DFT results

We ran HSE12 on a monoclinic MgGaAs(1 0 0) slab (C2) (11.1 Å thick layer) (remark: doubtful) and found that its calculated smallest direct gap is 0.593 eV.